Calculated properties

HSE06 hybrid DFT run on BaMnRhP2 in I-4m2 (remark: doubtful: it includes the strain energy of another functional's geometry) finished: energy of formation = -0.6 eV/atom
DFT-LDA run on In3AlP2As2 in Cmm2 (remark: doubtful: it includes the strain energy of another functional's geometry) finished: energy of formation = -0.3 eV/atom
DFT-LDA run on Ge₆S₃Se₂Te in Cm, monoclinic (remark: doubtful: it includes the strain energy of another functional's geometry) finished: energy of formation = -0.3 eV/atom
MACE-MPA-0 (machine-learned potential) run on V₁₀Ge₇ in P-31m, trigonal finished: energy of formation = -0.3 eV/atom